Calculated properties

crystal  symmetry  system  functional  remark  work function φ [eV]
(010) orthorhombic CN surface  Pnnm  thickness t = 7.9 Å  DFT (LDA)  doubtful  4.58
(100) tetragonal Cr8N surface  P4_2/mnm  thickness t = 4.1 Å  DFT-PBEsol  -  4.89
ZrAu2Ga  Fm-3m  (110) surface, 11.6 Å film  DFT-r2SCAN  -  4.59
AgCu4Al2  -  (100) film, about 8 Å thick (on the ordered crystal's own axes), with Rh for the outermost Ag  optB88-vdW  -  4.58